At the r2SCAN+U level, alluaudite-like NaCo₃(HAsO₄)₂(AsO₄) shows an electron density of states mass of 0.41 m_e, an effective density of conduction states at 300 K of 6.6e+18 per cm³, a distance to the next conduction band of its spin of 0.24 eV, a hole mass of 18 m_e, a hole density of states mass of 10 m_e and an effective density of valence states at 300 K of 8.2e+20 per cm³.
At the r2SCAN+U+rVV10 level, TiGeO₃ (space group R3̄, No. 148) shows an electron density of states mass of 7.8 m_e, an effective density of conduction states at 300 K of 5.4e+20 per cm³, a distance to the next conduction band of 0.09 eV, a hole mass of 0.60 m_e, a hole density of states mass of 0.60 m_e and an effective density of valence states at 300 K of 1.2e+19 per cm³.
At the r²SCAN level, Sr3MoN4 (space group Pbca) shows an electron density of states mass of 2.0 m_e, an effective density of conduction states at 300 K of 7.2e+19 per cm³, a distance to the next conduction band of 0.00 eV, a hole mass of 7.1 m_e, a hole density of states mass of 8.6 m_e and an effective density of valence states at 300 K of 6.4e+20 per cm³.
At the r2SCAN+rVV10 level, Rb₂LiSbCl₆ (space group Fm3̄m, No. 225) shows an electron density of states mass of 2.3 m_e, an effective density of conduction states at 300 K of 8.9e+19 per cm³, a distance to the next conduction band of 0.38 eV, a hole mass of 1.3 m_e, a hole density of states mass of 4.4 m_e and an effective density of valence states at 300 K of 2.3e+20 per cm³.
At the r2SCAN+rVV10 level, C₂H₁₃B₁₁KNO (space group C2/m, No. 12) shows an electron density of states mass of 4.2 m_e, an effective density of conduction states at 300 K of 2.2e+20 per cm³, a distance to the next conduction band of 0.34 eV, a hole mass of 23 m_e, a hole density of states mass of 12 m_e and an effective density of valence states at 300 K of 1e+21 per cm³.
At the r2SCAN+rVV10 level, KNaCuBr₄ (space group P1̄, No. 2) shows an electron density of states mass of 6.6 m_e, an effective density of conduction states at 300 K of 4.3e+20 per cm³, a distance to the next conduction band of its spin of 0.01 eV, a hole mass of 10 m_e, a hole density of states mass of 7.6 m_e and an effective density of valence states at 300 K of 5.3e+20 per cm³.
According to r²SCAN, TlSeO₃ (space group P2₁/c, No. 14) has an electron density of states mass of 1.8 m_e, an effective density of conduction states at 300 K of 6e+19 per cm³, a distance to the next conduction band of 0.00 eV, a hole mass of 1.7 m_e, a hole density of states mass of 2.0 m_e and an effective density of valence states at 300 K of 7.4e+19 per cm³.
According to r2SCAN+rVV10, Tl₂SnS₃ (space group C2/m, No. 12) has an electron density of states mass of 0.80 m_e, an effective density of conduction states at 300 K of 1.8e+19 per cm³, a distance to the next conduction band of 0.10 eV, a hole mass of 0.36 m_e, a hole density of states mass of 0.42 m_e and an effective density of valence states at 300 K of 6.7e+18 per cm³.
At the r²SCAN level, CaRh₂O₄ (space group Pnma, No. 62) shows an electron density of states mass of 1.1 m_e, an effective density of conduction states at 300 K of 2.9e+19 per cm³, a distance to the next conduction band of 0.40 eV, a hole mass of 7.7 m_e, a hole density of states mass of 9.1 m_e and an effective density of valence states at 300 K of 6.9e+20 per cm³.
At the r2SCAN+rVV10 level, KHg2SeBr8 (space group P-1) shows an electron density of states mass of 3.0 m_e, an effective density of conduction states at 300 K of 1.3e+20 per cm³, a distance to the next conduction band of its spin of 1.60 eV, a hole mass of 2.1 m_e, a hole density of states mass of 3.0 m_e and an effective density of valence states at 300 K of 1.3e+20 per cm³.
According to r2SCAN+U+rVV10, Tl₂Mn₂Cl₇ (space group C2/m, No. 12) has an electron density of states mass of 10 m_e, an effective density of conduction states at 300 K of 8.3e+20 per cm³, a distance to the next conduction band of its spin of 2.89 eV, a hole mass of 1.7 m_e, a hole density of states mass of 1.7 m_e and an effective density of valence states at 300 K of 5.6e+19 per cm³.
According to r²SCAN, MgInGaO₄ (space group R3m, No. 160) has an electron density of states mass of 0.27 m_e, an effective density of conduction states at 300 K of 3.6e+18 per cm³, a distance to the next conduction band of 2.75 eV, a hole mass of 4.1 m_e, a hole density of states mass of 19 m_e and an effective density of valence states at 300 K of 2e+21 per cm³.
At the r²SCAN level, Yb₂(C₂O₄)(HPO₃)₂·4H₂O (space group P1̄, No. 2) shows an electron density of states mass of 15 m_e, an effective density of conduction states at 300 K of 1.4e+21 per cm³, a distance to the next conduction band of its spin of 0.00 eV, a distance to the conduction bottom of the other spin of 3.22 eV, a hole mass of 6.4 m_e and a hole density of states mass of 4.7 m_e.
According to r2SCAN+U+rVV10, Ca2MnCl6 (space group Pnnm) has an electron density of states mass of 3.6 m_e, an effective density of conduction states at 300 K of 1.7e+20 per cm³, a distance to the next conduction band of its spin of 0.00 eV, a distance to the conduction bottom of the other spin of 0.42 eV, a hole mass of 6.7 m_e and a hole density of states mass of 8.9 m_e.
According to r²SCAN, ZnP₂S₆ (space group C2/c, No. 15) has an electron density of states mass of 1.5 m_e, an effective density of conduction states at 300 K of 4.8e+19 per cm³, a distance to the next conduction band of 0.19 eV, a hole mass of 1.2 m_e, a hole density of states mass of 2.4 m_e and an effective density of valence states at 300 K of 9.3e+19 per cm³.
At the r2SCAN+rVV10 level, Rb6CdBr8 (space group Fm-3m) shows an electron density of states mass of 0.51 m_e, an effective density of conduction states at 300 K of 9.2e+18 per cm³, a distance to the next conduction band of 1.70 eV, a hole mass of 21 m_e, a hole density of states mass of 17 m_e and an effective density of valence states at 300 K of 1.7e+21 per cm³.
At the r2SCAN+U+rVV10 level, Cs₂MgNiCl₆ (space group P3̄m1, No. 164) shows an electron density of states mass of 12 m_e, an effective density of conduction states at 300 K of 1.1e+21 per cm³, a distance to the next conduction band of its spin of 0.00 eV, a hole mass of 3.3 m_e, a hole density of states mass of 4.9 m_e and an effective density of valence states at 300 K of 2.7e+20 per cm³.
According to r²SCAN, FrIn(SeO₄)₂ (space group P3̄, No. 147) has an electron density of states mass of 0.58 m_e, an effective density of conduction states at 300 K of 1.1e+19 per cm³, a distance to the next conduction band of 1.53 eV, a hole mass of 4.8 m_e, a hole density of states mass of 8.3 m_e and an effective density of valence states at 300 K of 6e+20 per cm³.
According to r2SCAN+rVV10, Tl3Dy2SbTe6 (space group C2/m) has an electron density of states mass of 0.28 m_e, an effective density of conduction states at 300 K of 3.6e+18 per cm³, a distance to the next conduction band of 0.42 eV, a hole mass of 0.32 m_e, a hole density of states mass of 0.33 m_e and an effective density of valence states at 300 K of 4.8e+18 per cm³.
According to r2SCAN+rVV10, C10H7Br5O2 (space group Cc) has an electron density of states mass of 3.1 m_e, an effective density of conduction states at 300 K of 1.4e+20 per cm³, a distance to the next conduction band of 0.08 eV, a hole mass of 5.5 m_e, a hole density of states mass of 6.9 m_e and an effective density of valence states at 300 K of 4.6e+20 per cm³.
According to r2SCAN+U+rVV10, Ti3SBr4Cl3 (space group P3) has an electron density of states mass of 14 m_e, an effective density of conduction states at 300 K of 1.3e+21 per cm³, a distance to the next conduction band of its spin of 0.00 eV, a distance to the conduction bottom of the other spin of 0.34 eV, a hole mass of 8.4 m_e and a hole density of states mass of 9.0 m_e.
At the r²SCAN level, Na₂CaCdF₆ (space group P2₁/c, No. 14) shows an electron density of states mass of 0.60 m_e, an effective density of conduction states at 300 K of 1.2e+19 per cm³, a distance to the next conduction band of 1.52 eV, a hole mass of 5.9 m_e, a hole density of states mass of 9.7 m_e and an effective density of valence states at 300 K of 7.5e+20 per cm³.
At the r²SCAN level, LaRuH₅ (space group Immm, No. 71) shows an electron density of states mass of 2.6 m_e, an effective density of conduction states at 300 K of 1.1e+20 per cm³, a distance to the next conduction band of 1.72 eV, a hole mass of 3.8 m_e, a hole density of states mass of 4.2 m_e and an effective density of valence states at 300 K of 2.2e+20 per cm³.
According to r2SCAN+rVV10, C3H5N13O2 (space group C2/c) has an electron density of states mass of 6.9 m_e, an effective density of conduction states at 300 K of 4.5e+20 per cm³, a distance to the next conduction band of 0.00 eV, a hole mass of 2.4 m_e, a hole density of states mass of 2.7 m_e and an effective density of valence states at 300 K of 1.1e+20 per cm³.